tetragonal GdBi₂O₄I in P4/mmm, (102) face, O-terminated, with O and GdBi₂I beneath, from the bulk band edges by DFT (r2SCAN) → ionization energy 5.8 eV
monoclinic YSc₅N₆ in C2/m, V_{Y} defect, growth conditions most conducive to defect formation by r²SCAN with HSE06 band edges → formation energy at the VBM for charge state +3 5.36 eV, formation energy at the VBM for charge state +2 5.93 eV, formation energy at the VBM for charge state +1 6.75 eV, formation energy at the VBM for charge state -3 6.76 eV